Calculated properties

baddeleyite-type HfO2, Sr–Cu complex (Sr_Hf–Cu_i), lowest-energy configuration for each charge state; DD-r2SCAN (remark: not checked against measurements); relaxation volume in charge state 0 21.0 Å³
zincblende Si0.5Ge0.5, substitutional Pt on the Si site, an ordered alloy, charge +1, spin 1/2, about C3v symmetry, nucleus: Si with 4 Ge at 2.40 Å, 7.8 Å from the atom with the most spin, mean of 3 alike; HSE (remark: sensitive to the k-mesh); spin density integrated over the atom's Voronoi cell 0.012 electrons; site-projected net spin of s character (PAW sphere) 0.001 electrons; PAW-sphere p spin population of the atom 0.005 electrons
amorphous SiO2 with 4.1 OH/nm², band of the antisymmetric Si-O stretch of O bonded to two Si (one mode per cell) at the reacting site before the step O-H* + O-SiMe2(NMe2)* → (O)2SiMe2* + HNMe2 (earlier: SiMe2(NMe2)2 binds at O-H and loses NMe2 as HNMe2), 1.5 nm² surface cell; rev-vdW-DF2 (remark: one small patch, and a learned potential made the glass); ⟨d⟩ of the stretching bonds 1.652 Å
unmodified TiC (100) surface, ordered monolayer of the carboxylic acid C7H6O2 (R-COOH → RCOO* + ½ H2, R = phenyl), Γ = 3.06 molecules nm⁻², 2/cell; optB88-vdW on rev-vdW-DF2 geometries (remark: this kind of calculation missed its lab check; such changes were mostly too negative; noisy by about 0.05 eV); overlayer-induced change in work function ΔW -0.72 eV
interstitial H in amorphous In-Si oxide (In:Si = 14:1), 152-atom sample no. 3; r²SCAN (remark: a learned potential made the glass; the activation energy is too high, to judge by measurements on In-Ga-Zn oxides); percolation barrier for migration, referenced to the deepest site, charge +1 1.31 eV
4H-SiC, substitutional vanadium on the Si site complexed with a C vacancy, at h-C and h-Si lattice sites, total magnetization 2 μB for q = +1 and 1 μB for q = 0; DD-r2SCAN (remark: the spin is unsure); generalised configuration coordinate offset ΔQ between the +1 and 0 charge states 1.43 amu^½ Å; largest atomic displacement between the +1 and 0 charge states 0.11 Å
Ni (Fm-3m, cubic), self-supporting film (orientation (111), thickness 3 nm), 15-layer slab; RPBE on rescaled PBEsol geometries (remark: not checked against measurements); E − E_bulk per atom at 0 K 0.076 eV per atom; (E − E_bulk)/A at 0 K (A the nominal surface area) 1.68 J m-2
clean Cu(111) + 6.1 N/nm², recoil ejection of CuN from the surface, kick along the outward normal to the group CuN as a whole with ligands that it shared with its neighbours, which has 5 Cu-Cu, 1 Cu-N and 3 N-Cu bonds to the surface and whose Cu is outermost, 0.66 nm² cell at 0 K, one trajectory after a recoil of 8.445 eV, the departing fragment being the kicked atoms with any ligands that hung on them, less any that have broken away; r2SCAN molecular dynamics; greatest force pulling the departing fragment back 5.01 eV/Å; height of the departing fragment above its starting position at the greatest restoring force 1.23 Å
WC (P-6m2, hexagonal), WC structure, sheared on the (11-22) plane in the [-1-123] direction, all other stresses zero; r²SCAN; stored elastic energy under 1.4% shear deformation 2.1 meV/atom; stored elastic energy under 3.5% shear deformation 13.6 meV/atom; stored elastic energy under 7% shear deformation 55.5 meV/atom; stored elastic energy under 10.5% shear deformation 125.8 meV/atom; stored elastic energy under 14% shear deformation 224.0 meV/atom; stored elastic energy under 17.5% shear deformation 349.3 meV/atom
amorphous InGaO_x (In/Ga = 1/5), O atom (bonded to 3 Ga; 3.43 Å from the defect) at an O vacancy with one H 4.1 Å away (charge +1; as H on metal; the missing O was bonded to 3 Ga; the metals nearest to the vacant site are Ga at 2.2 Å, Ga at 2.6 Å, Ga at 2.9 Å, Ga at 3.1 Å and Ga at 3.1 Å); HSE06 on r2SCAN geometries (remark: such values missed their lab check; a learned potential made the glass); ¹⁷O NMR quadrupolar coupling parameter C_Q 5.58 MHz
Ru (P63/mmc, hexagonal), ordered alloy with Ti substituting for 1 of 16 Ru atoms, neutral Ru15Ti supercell, space group P-6m2, uniaxial tension along [0001], all other stress components relaxed; r²SCAN (remark: run without spin, though a magnetic state lies lower at the highest stress); true axial stress σt under 1% tensile strain 5.24 GPa; true axial stress σt under 2.5% tensile strain 12.5 GPa; true axial stress σt under 5% tensile strain 22.8 GPa; true axial stress σt under 7.5% tensile strain 31.3 GPa; true axial stress σt under 10% tensile strain 36.3 GPa; true axial stress σt under 12.5% tensile strain 36.7 GPa
monoclinic ZrO2 (P21/c, monoclinic), Mg–Si complex (Mg_Zr–Si_Zr), charge -1, spin 1/2, about C1 symmetry, nucleus: O with 3 Zr at 2.06 to 2.18 Å, 2.51 Å from the atom with the most spin; DD-PBE0 on HSE06 geometries (remark: this charge is never the stable one); ¹⁷O A_iso -16.3 MHz; A_dip(¹⁷O) (A∥ = A_iso + 2A_dip) -15.2 MHz; spin density integrated over the atom's Voronoi cell 0.089 electrons
splitting of Si(CH3)2(OH)–OSi(OH)3 (a cluster mimicking low-k organosilica) at the Si–O bond by F⁻ in water, microsolvated by 3 extra waters, 1 mol/L etchant, associative route; LC-ωPBE-D3(BJ)/SMD//B3LYP-D4 (remark: this method missed its lab check); Gibbs free energy barrier at 25 °C (largest rise from the reactants or any preceding minimum) 83.4 kJ/mol; log10 k (Eyring, per bond, k in s⁻¹, 25 °C, 1 M etchant) -1.8
reaction Rh(MeCp)(chd)* → Rh(MeCp)* + chd* on Rh(211) precovered with 11.2 H per nm², 1.78 nm² cell, chd: 1,3-cyclohexadiene; rev-vdW-DF2 (remark: DFT didn't follow the whole path; an earlier saddle may be higher); stretched Rh-C bond length in the TS geometry (bond breaking) 3.22 Å; rigid-slab imaginary frequency at the first-order saddle point, given as a positive number 126 cm-1; net Bader charge on the adsorbate in the activated complex -0.14 e; ΔE_ZPE‡ for the forward reaction -0.07 eV
O in fcc Ir: grain-boundary diffusion, Σ9 (114)[1-10] symmetric tilt; r²SCAN (remark: this method missed its lab check); diffusion barrier of interstitial O along [1-10] 0.58 eV; diffusion barrier of interstitial O along [22-1] 2.71 eV
antiferrodistortive SrTiO3, F–Mg complex (F_O–Mg_Ti), charge 0, spin 1/2, on the O site with 4 Sr and 2 Ti at a mean 2.49 Å, about C1 symmetry, nucleus: O with 2 Ti at 1.92 to 2.07 Å and 2 Sr at 2.62 to 2.72 Å, 2.57 Å from the atom with the most spin; HSE (remark: this charge is never the stable one; some of the distortion may be the host's own); PAW-sphere p spin population of the atom 0.127 electrons